First-principles data

At the GGA-PBEsol level, ordered Mg<sub>0.5</sub>Zn<sub>0.5</sub>S<sub>0.5</sub>Se<sub>0.5</sub> (Pmm2, no. 25) (+2.4% biaxial strain in (010), no Poisson relaxation) shows a nearest-neighbor distance averaged over all atoms of 2.436 Å, a minimum distance from Se to its nearest neighbors of 2.465 Å and a first-shell Se bond distance (max.) of 2.585 Å. According to HSE06@PBE, ordered CdS<sub>0.5</sub>Se<sub>0.5</sub> (P-4m2, no. 115) (+1% uniaxial deformation along [001]) has a calculated bandgap energy of 1.61 eV.